Calculated properties

When [FeBr2(H2O)4]⁺ dissolved in water (high-spin octahedral, S = 5/2) is calculated with B3LYP-D4/C-PCM with no outer waters, the bond length from Fe to Br is 2.421 Å, the shortest bond length from Fe to water is 2.111 Å and the longest bond length from Fe to water is 2.178 Å. We ran r²SCAN+rVV10//rev-vdW-DF2 on the surface reaction Hf(NH2)F(ads) + H(ads) → Hf(NH2)(ads) + HF(ads) on Hf/N-terminated HfN(100) (remark: the same calculation in rev-vdW-DF2 missed its lab check; freeing the products takes more than this barrier; the path's real top is probably higher; only an estimate, as no saddle converged; a reactant or product has no intact minimum) and found that its activation barrier from the separately adsorbed reactants is 3.26 eV.